DFT results

SnBa5Te6 (C2/m, no. 12) / r²SCAN+rVV10 shifted to the HSE06 gap / long-wavelength index of refraction 2.57 / high-frequency relative permittivity 6.60 / n at 589 nm 2.87 / birefringence in the long-wavelength limit 0.006 / Δn(589 nm) 0.014 / energy at which direct absorption first reaches 1 per micrometre 2.60 eV
HgTlCl3 (Pnma, no. 62) / r²SCAN+rVV10 shifted to the HSE06 gap / long-wavelength index of refraction 2.08 / high-frequency relative permittivity 4.33 / n at 589 nm 2.16 / birefringence in the long-wavelength limit 0.126 / Δn(589 nm) 0.147 / V-number 19